DFT results

Mg and Zr co-doped wurtzite AlN (16.7% and 16.7% of cation sites, respectively), (0001) film, biaxial strain ε = +2%, one quasi-random cation arrangement in an Al₃₂Mg₈Zr₈N₄₈ cell by r²SCAN+rVV10 (remark: this method missed its lab check) -> basal-plane high-frequency permittivity ε_∞,11, 3 ∥ c 4.97, extraordinary component of the high-frequency dielectric tensor, E ∥ c 5.20
HCl-treated bixbyite In₂O₃(111) (bare before treatment, 6.8 HCl/nm² adsorbed), reaction HCl(g) → HCl(surface, split or whole), cell area 1.78 nm² by HSE06//r²SCAN+rVV10 (remark: not checked against measurements; a rebuilt layer, which a real surface needn't reach) -> average reaction energy from zero to this coverage -1.40 eV, coverage-averaged reaction energy, 5.1 nm⁻² → this coverage -1.10 eV